Computed values

Formula & Space group & Functional & Remark & Average volume per atom [Å^3/atom] \\
\hline
NiFe3Zr2 & R-3m, rhombohedral & EAM (force field) & not the ground state & 14 \\